Computed values

[PET-OMat-S+D3(BJ) (machine-learned potential)] W2Se3Te in P21/m: lowest optical phonon at the zone centre (negative if imaginary) = 19.90 cm⁻¹
[LDA] SiGe in P-3m1: volume = 21.2 Å³ per atom
[PBE] antiperovskite Gd3AlC: density of states within about 0.2 eV of the Fermi level = 0.477 states/eV per atom, spin polarisation near the Fermi level = -13.97 %, largest spin moment on one atom = 6.821 μB
[PBE] iron oxychloride (FeOCl), nanosheet (remark: not the ground state): work function = 6.34 eV
[r2SCAN] barium strontium hafnium oxide BaSrHf2O6 in P4/mmm, +2.4% shear deformation between [110] and [001]: theoretical smallest direct gap = 4.380 eV
[rev-vdW-DF2] iron nickel chloride FeNiCl4 in C2/m, +0.8% uniaxial strain parallel to [010]: largest spin moment on one atom = 3.545 μB, energy relative to the unstrained cell = 0.175 meV/atom, uniaxial stress, positive in tension = 0.558 GPa
[PBEsol] Zr4PtZn in C2/m, -1% biaxial strain in the (001) plane: longest distance from Zn to its first shell of neighbours = 2.879 Å, strain normal to the (001) plane = 0.945 %
[r2SCAN] AgIn intermetallic in P-3m1, biaxially strained by +3% in the (0001) plane, cell otherwise fixed: mean distance to the nearest neighbour = 2.934 Å, shortest distance from Ag to its first shell of neighbours = 2.860 Å, longest distance from Ag to its first shell of neighbours = 3.300 Å
[GFN1-xTB (tight binding)] NbMo3S7Se in P3m1 (remark: doubtful: it relaxed to a cell whose proportions differ from the given one's by over 8%): elastic constant C33 = 89.83 GPa, elastic constant C44 = 4.19 GPa, Poisson's ratio (Hill average) = 0.326
[rev-vdW-DF2] SnGePCl, sheet, +1.5% biaxial strain in its plane (remark: doubtful): mean electron mass = 0.24 electron masses
[PBE+D3(BJ)] WPCl in P-6m2: density of states within about 0.2 eV of the Fermi level = 0.640 states/eV per atom
[PBE] Pb8Cd2S5Te5 in Cm, +2% uniaxial strain parallel to [100]: lattice constant a = 32.46 Å, lattice constant b = 4.387 Å, lattice constant c = 9.056 Å, density = 7.032 g/cm³, mean distance to the nearest neighbour = 2.867 Å, shortest distance from Cd to its first shell of neighbours = 2.613 Å